Simulation summary

Calculations on the removal of one surface atom as RhBr3(g) on Rh(111) slab, initially bare, with Br surface coverage of 5.4 atoms per square nanometre (0.75 nm² cell) with RPBE//r2SCAN+rVV10 (remark: not checked against measurements; an upper bound; r2SCAN+rVV10's magnetism here may be an artefact) yield a lowest-energy removal cost among the sites examined, any ligands taken off the surface of 5.51 eV.